DFT results

RhAl thermal ALD on Al/Rh-terminated RhAl(110) using sequential RhF$_{6}$, Al(N(CH$_{3}$)$_{2}$)3 and H$_{2}$ pulses, doses: 10 Pa for 2 s then 100 Pa for 10 s then 100 Pa for 10 s, with 5 s purges
functional: a mean-field microkinetic model on rev-vdW-DF2 (worse than guessing on published processes)
remark: this model missed its lab check; saturation is unsure, as dense layers rebuild the surface; by-products leave only because the model's crowding weakens their binding; self-limited growth, off the film's composition, with solid AlF3 favoured; not yet steady
net Al growth per cycle (200 °C): -0.025 atoms/nm²
net Rh growth per cycle (200 °C): 0.67 atoms/nm²